Q: What does rev-vdW-DF2 give for cyclo[C(CH3)(O)CHCHCHCHCH] adsorbed on Mo(110)?
A: The nearest-neighbour O_ads–Mo_surf distance is 2.11 Å, the nearest-neighbour C_ads–Mo_surf distance is 2.21 Å, the maximum C–C bond distance in the adsorbate is 1.53 Å and the C–O bond length in the adsorbate is 1.50 Å.